First-principles data

r²SCAN run on La2Ir4ZnP3 in P-4m2 finished: unscreened Drude plasma energy = 3.14 eV, minimum unscreened plasma energy over polarizations = 1.97 eV, lowest plasmon frequency = 16.53 eV, total solar absorptance of an opaque surface = 51 %, daylight transmission at 10 nm thickness = 26 %, width of the photon-energy range with hyperbolic dispersion = 0.00 eV